crystal, symmetry, case, method, mean EB(Sb 3d5/2) with the core hole included [eV], site-to-site spread in Sb 3d5/2 binding energy (max − min) [eV]
LiYSb₂, "P4/nmm, tetragonal", element: Sb, "r2SCAN, with a core hole", 527.06, 1.04